an O vacancy in amorphous In-Ta oxide (In:Ta = 5:1), 11 sampled sites that can trap electrons, Fermi level at the conduction band minimum by HISS (remark: a learned potential made the glass; not checked against measurements; single trapped electrons weren't searched, and may be lower in hybrids) -> share of sites most stable in charge state +2 55 %, share of sites most stable in charge state 0 45 %